First-principles data

r2SCAN+rVV10 predicts that amorphous Ti-doped Al₂O₃ (13 cation % Ti) (remark: a learned potential made the glass) has a Cahill-Pohl minimum thermal conductivity at 300 K of 1.4 W/(m K), a Cahill-Pohl minimum thermal conductivity at high temperature of 1.9 W/(m K), a longitudinal speed of sound of 7.89 km/s and a transverse speed of sound of 4.31 km/s.

r2SCAN+rVV10 gives amorphous Ge36P7Se51S6 (remark: a learned potential made the glass; its conductivities tend to be high) a Cahill-Pohl minimum thermal conductivity at 300 K of 0.33 W/(m K), a Cahill-Pohl minimum thermal conductivity at high temperature of 0.33 W/(m K), a longitudinal speed of sound of 2.58 km/s and a transverse speed of sound of 1.45 km/s.

r2SCAN+rVV10 predicts that amorphous Bi-Pb-O (cation ratio Bi:Pb = 50:50) (remark: a learned potential made the glass; the cells have voids) has a Cahill-Pohl minimum thermal conductivity at 300 K of 0.33 W/(m K), a Cahill-Pohl minimum thermal conductivity at high temperature of 0.33 W/(m K), a longitudinal speed of sound of 2.15 km/s and a transverse speed of sound of 1.17 km/s.

r2SCAN+rVV10 gives amorphous Hf-La-Ta-O (cation ratio Hf:La:Ta = 62:30:8) (remark: a learned potential made the glass) a Cahill-Pohl minimum thermal conductivity at 300 K of 0.80 W/(m K), a Cahill-Pohl minimum thermal conductivity at high temperature of 0.87 W/(m K), a longitudinal speed of sound of 4.36 km/s and a transverse speed of sound of 2.31 km/s.

r2SCAN+rVV10 predicts that amorphous germanium-antimony-tellurium-selenium (13 at.% Ge, 9 at.% Sb, 71 at.% Te and 7 at.% Se) (remark: a learned potential made the glass; its conductivities tend to be high) has a Cahill-Pohl minimum thermal conductivity at 300 K of 0.23 W/(m K), a Cahill-Pohl minimum thermal conductivity at high temperature of 0.23 W/(m K), a longitudinal speed of sound of 2.15 km/s and a transverse speed of sound of 1.16 km/s.

r2SCAN+rVV10 predicts that amorphous Si:H (27 at.% H, 2.068 g/cm3) (remark: a learned potential made the glass) has a Cahill-Pohl minimum thermal conductivity at 300 K of 1.0 W/(m K), a Cahill-Pohl minimum thermal conductivity at high temperature of 1.2 W/(m K), a longitudinal speed of sound of 6.68 km/s and a transverse speed of sound of 3.81 km/s.

r2SCAN+rVV10 predicts that amorphous W/Ga-doped SnO₂ (13 cation % W and 8 cation % Ga) (remark: a learned potential made the glass) has a Cahill-Pohl minimum thermal conductivity at 300 K of 0.88 W/(m K), a Cahill-Pohl minimum thermal conductivity at high temperature of 0.98 W/(m K), a longitudinal speed of sound of 4.77 km/s and a transverse speed of sound of 2.51 km/s.

r2SCAN+rVV10 predicts that amorphous germanium-silicon-tellurium (13 at.% Ge, 32 at.% Si and 55 at.% Te) (remark: a learned potential made the glass; its conductivities tend to be high) has a Cahill-Pohl minimum thermal conductivity at 300 K of 0.30 W/(m K), a Cahill-Pohl minimum thermal conductivity at high temperature of 0.31 W/(m K), a longitudinal speed of sound of 2.66 km/s and a transverse speed of sound of 1.50 km/s.